HSE06 on r²SCAN geometries gives a Ga atom (bonded to 4 O; 3.41 Å from the defect) at interstitial H (charge +1; as a hydroxyl; nearest metals Ga at 2.4 Å, Ga at 2.4 Å, Ga at 2.8 Å, Zn at 3.0 Å and Ga at 3.1 Å) in amorphous 1:4:1 indium-gallium-zinc oxide (remark: such values missed their lab check; a learned potential made the glass) a quadrupole coupling C_Q of ⁷¹Ga of 22.2 MHz. rev-vdW-DF2 gives the band of the in-plane vibration of H bonded to three Mo (the lower in wavenumber of 2 such; one mode per cell) at the reacting site after the step H2O → OH* + H* (H2O dissociates at a bond to H) on bare Mo(110) (1.1 nm² cell) (remark: such values missed their lab check in r2SCAN+rVV10; the product may have lower forms) a harmonic wavenumber of 704 cm-1.